Calculated properties

With r2SCAN meta-GGA, we obtain for BaRh2Zn (space group R3m) a ΔHf of -0.32 eV per atom.
With r2SCAN meta-GGA, we obtain for V3CrAl2C2 (space group P3m1) a computed bandgap energy of 0.00 eV.
Calculations on SrIrAl2 (space group R-3m) with r2SCAN meta-GGA yield a C11 of 218 GPa, a C12 of 64.4 GPa, a C13 of 14.5 GPa, a C33 of 115 GPa, a C44 of 23.2 GPa and a C14 of 17.4 GPa.
Calculations on ZnGaAlO4 (space group Imma) with r2SCAN meta-GGA yield a Ga NQCC (absolute value) of 11.3 MHz, a maximum gallium nuclear quadrupole resonance (NQR) frequency of 5.91 MHz, a Vzz(Al) of -0.65 ×10²¹ V/m², an electric field gradient asymmetry η at the aluminum nucleus of 0.62, an Al NQCC (absolute value) of 2.29 MHz and a maximum aluminum nuclear quadrupole resonance (NQR) frequency of 0.645 MHz.
With r2SCAN+U, we obtain for NaVO(AsO4) (space group P21/c) a V NQCC (absolute value) of 3.40 MHz, a maximum vanadium nuclear quadrupole resonance (NQR) frequency of 0.727 MHz, a Vzz(As) of -1.49 ×10²¹ V/m², an electric field gradient asymmetry η at the arsenic nucleus of 0.17, an As NQCC (absolute value) of 11.2 MHz and a maximum arsenic nuclear quadrupole resonance (NQR) frequency of 5.61 MHz.
Calculations on antiperovskite Co3ZnN with r2SCAN meta-GGA yield a ΔHf of -0.05 eV per atom.
Calculations on Ba5Bi5O13 (space group C2) with r2SCAN meta-GGA yield an electron effective mass me* at 8° to [101] of 0.46 m0, an electron effective mass along b of 1.1 m0 and an electron mass 21° off the a-axis of 4.2 m0.
Calculations on Y3Au2Ga7 (space group Cmmm) with r2SCAN meta-GGA yield a bare plasma frequency ωpl of 4.52 eV, a square root of the mean-square Fermi velocity of 6.22 ×10⁵ m/s, a ρ0 × λ of 16.2 ×10⁻¹⁶ Ω m², a smallest principal plasma frequency of 2.76 eV, a maximum plasma frequency of 5.24 eV and a resistivity–mean free path product along the best axis of 12.3 ×10⁻¹⁶ Ω m².
Calculations on KTlPb2Cl6 (space group R3) with r2SCAN+rVV10 yield a 3p-projected electron count per K site in the occupied bands of 6.0, a band center ε_3p − E_VBM of occupied K states of -12.19 eV, a 6s-projected electron count per Tl site in the occupied bands of 2.0, a band center ε_6s − E_VBM of occupied Tl states of -3.28 eV, a 6p-projected electron count per Tl site in the occupied bands of 0.7 and a 6s-projected electron count per Pb site in the occupied bands of 2.0.
Calculations on La4Ga3Ge (space group Pmm2) with r2SCAN meta-GGA yield a Vzz(Ge) of -6.30 ×10²¹ V/m², an electric field gradient asymmetry η at the germanium nucleus of 0.72, a Ge NQCC (absolute value) of 29.9 MHz and a maximum germanium nuclear quadrupole resonance (NQR) frequency of 4.76 MHz.
With r2SCAN shifted to the HSE06 gap, we obtain for Sr2AgNpO6 (space group C2/m) a computed onset–gap separation (E_onset − E_gap) of 1.01 eV, a photon energy at which the direct absorption coefficient reaches 10 μm⁻¹ of 2.96 eV, a direct-transition absorption coefficient α(589 nm) of 0.74 per μm and a limiting efficiency of a 0.5-micrometre-thick solar cell based on the direct absorption spectrum of 7.6 %.
Calculations on Co2ZnIn5 (space group P42/m) with r2SCAN meta-GGA yield a ΔHf of -0.04 eV per atom.
Calculations on Ca2Ag5Ga3 (space group Cmc21) with r2SCAN meta-GGA yield a nearest-neighbour bond length d(Ag–Ga) of 2.57 angstrom and a nearest-neighbour bond length d(Ca–Ag) of 3.03 angstrom.
With r2SCAN meta-GGA, we obtain for Ca3USc2P6 (space group C2/m) a hole effective mass at 6 degrees from the direction perpendicular to the bc plane of 1.4 m0, an effective hole mass parallel to b of 1.8 m0 and an effective mass of holes at 6° to the c-axis of 1.9 m0.
Calculations on La3BiN (space group P63/mmc) with r2SCAN+rVV10 yield a mean Bader atomic volume of lanthanum of 24.8 Å^3, a mean Bader atomic volume of bismuth of 44.3 Å^3 and a mean Bader atomic volume of nitrogen of 13.6 Å^3.
With r2SCAN shifted to the HSE06 gap, we obtain for Rb2Cu2PuS4 (space group C2/m) a real part of the refractive index for E ∥ a at 589 nm of 1.06, a principal index of refraction at λ = 589 nm with vibration direction 22° from c of 2.25 and a refractive index for 589 nm light polarised at an angle of 14° to the b-axis of 2.35.
With r2SCAN+U, we obtain for BaFeSn2F8 (space group P-1) a ΔHf of -2.83 eV per atom.
Calculations on Sr2Ag(PO4)2 (space group C2/m) with r2SCAN meta-GGA yield a mean Bader atomic volume of silver of 19.8 Å^3, a mean Bader atomic volume of strontium of 17.3 Å^3, a mean Bader atomic volume of phosphorus of 2.8 Å^3 and a mean Bader atomic volume of oxygen of 15.9 Å^3.
Calculations on Zr3Pd2In (space group P4/mmm) with r2SCAN meta-GGA yield an In NQCC (absolute value) of 265 MHz and a maximum indium nuclear quadrupole resonance (NQR) frequency of 44.1 MHz.
Calculations on SrZnGa (space group Imm2) with r2SCAN meta-GGA yield a spectral reflectance R(λ) at 450 nm of 53 %, a spectral reflectance R(λ) at 550 nm of 60 %, a spectral reflectance R(λ) at 633 nm of 59 % and a spectral reflectance R(λ) at 650 nm of 58 %.
Calculations on HfRhZn (space group Cmcm) with r2SCAN meta-GGA yield a mean atomic volume of 16.5 A^3/atom.
Calculations on NbPd5Pt6 (space group Immm) with r2SCAN meta-GGA yield a mean Bader atomic volume of niobium of 11.4 Å^3, a mean Bader atomic volume of palladium of 14.2 Å^3 and a mean Bader atomic volume of platinum of 16.7 Å^3.
Calculations on BaCu6Si2 (space group P4/mmm) with r2SCAN meta-GGA yield a ħω_p (intraband, unscreened) of 5.06 eV, an unscreened plasma energy (minimum over polarisation directions) of 3.20 eV, a lowest plasmon frequency of 12.41 eV, a plasmonic figure of merit −ε′/ε″ at 633 nm of 0.63, a total solar absorptance of an opaque surface of 34 % and a daylight transmission at 10 nm thickness of 34 %.
Calculations on VZn13 (space group C2/m) with r2SCAN meta-GGA yield a mean Bader atomic volume of vanadium of 11.0 Å^3 and a mean Bader atomic volume of zinc of 15.0 Å^3.
Calculations on Ba2Ca2Sb2F (space group I4/mmm) with r2SCAN+rVV10 yield a Vzz(Ba) of 7.35 ×10²¹ V/m², an electric field gradient asymmetry η at the barium nucleus of 0.00, a Ba NQCC (absolute value) of 42.0 MHz, a maximum barium nuclear quadrupole resonance (NQR) frequency of 21.0 MHz, a Vzz(Ca) of 2.36 ×10²¹ V/m² and an electric field gradient asymmetry η at the calcium nucleus of 0.07.
With r2SCAN+U, we obtain for MgNiF5 (space group P21/c) a mean combined spin moment of each Ni atom and the polarization it induces of 1 μ_B.
Calculations on CsBi (space group P21/c) with r2SCAN+rVV10 yield a 5p-projected electron count per Cs site in the occupied bands of 6.0, a band center ε_5p − E_VBM of occupied Cs states of -9.81 eV, a 6s-projected electron count per Bi site in the occupied bands of 1.8, a band center ε_6s − E_VBM of occupied Bi states of -10.34 eV, a 6p-projected electron count per Bi site in the occupied bands of 3.8 and a band center ε_6p − E_VBM of occupied Bi states of -1.66 eV.
Calculations on CuAu-ordered copper aluminum diselenide (space group P-4m2) with r2SCAN+rVV10 yield a mean Bader effective charge QB of Cu of 0.20 e, a mean Bader effective charge QB of Al of 2.22 e and a mean Bader effective charge QB of Se of -1.21 e.
With r2SCAN meta-GGA, we obtain for Nb4InC2N (space group P-6m2) a spectral reflectance R(λ) at 450 nm of 50 %, a spectral reflectance R(λ) at 550 nm of 50 %, a spectral reflectance R(λ) at 633 nm of 51 % and a spectral reflectance R(λ) at 650 nm of 52 %.
Calculations on Li2GaAlTe4 (space group I-4) with r2SCAN+rVV10 yield an n-type DOS effective mass of 0.52 m0, a Nc at 300 K of 9.5e+18 cm⁻³, an energy difference between the first and second conduction bands of 0.78 eV, a hole effective mass of 0.65 m0, an effective hole mass for density of states calculations of 0.64 m0 and a Nv at 300 K of 1.3e+19 cm⁻³.
Calculations on Li2ZnSiSe4 (space group I-4) with r2SCAN shifted to the HSE06 gap yield an ordinary index no at 589 nm (E ⊥ c) of 2.36 and a refractive index along the c axis at 589 nm of 2.39.
Calculations on PdHfSe2 (space group P21/c) with r2SCAN+rVV10 yield a ΔHf of -1.02 eV per atom.